* R-3m B(11-20) on F-43m InP(110): r2SCAN+rVV10 work of separation 1.70 J/m², shortest distance across 1.90 Å, interface dipole -0.385 eV
* CdTe(110) (F-43m) covered by KErTe2(10-14) (R-3m): r2SCAN+rVV10 with HSE06 band edges (remark: 4f levels left out) valence offset (film less substrate) 0.637 eV, conduction offset (film less substrate) 0.992 eV
* Cu(110) (Fm-3m) on top of VB(010) (Cmcm), lattice match 3: r2SCAN+rVV10 work of separation 4.12 J/m², shortest distance across 2.14 Å, contact potential 0.609 eV
* P42/mnm TaO2(101) on R-3 ZnSnF6(01-12), fit 2: r2SCAN+rVV10 shortest distance across 1.86 Å, interface dipole -3.28 eV
* Al alloyed with Pd (T = 800 K): r²SCAN free energy of segregation to grain boundaries -0.353 eV, segregation energy at the deepest site -0.528 eV, volume added per dissolved atom -3.66 Å³
* Si(100) (Fd-3m) covered by PbBr2(001) (Pnma): r2SCAN+rVV10 with HSE06 band edges valence offset (film less substrate) -2.20 eV, conduction offset (film less substrate) 0.202 eV
* R3m BaTiO3(11-20) on P42/mnm SnO2(110), fit 4: r2SCAN+rVV10 with HSE06 band edges valence offset (film less substrate) 0.299 eV, conduction offset (film less substrate) 1.11 eV
* GaAs/In0.125Ga0.875As0.25P0.75 heterostructure on a (001) GaAs substrate: HSE06 + SOC electron barrier from the first layer into the second 0.258 eV, hole barrier from the first layer into the second 0.236 eV, theoretical first layer's gap 1.30 eV, theoretical second layer's gap 1.80 eV
* Cu2GeTe3(121) (Imm2) deposited on Al4CO4(010) (Cmc21): r2SCAN+rVV10 with HSE06 band edges (remark: this method failed a lab check: a barrier's change between two metals on one substrate) electron barrier 2.76 eV, hole barrier 2.45 eV
* Ti2AlN(0001) (P63/mmc) on top of As(0001) (R-3m): r2SCAN+rVV10 work of separation 2.37 J/m², shortest distance across 2.43 Å, contact potential 0.538 eV
* MgF2(100) (P42/mnm) on top of Mg3NF3(100) (Pm-3m): r2SCAN+rVV10 work of separation 0.847 J/m², shortest distance across 1.95 Å, interface dipole 1.92 eV
* Ta3Sc gate on a-HfO2: r²SCAN (remark: a learned potential made the glass) work function of the parted electrode 3.21 eV, unrelaxed work of separation 3.69 J/m²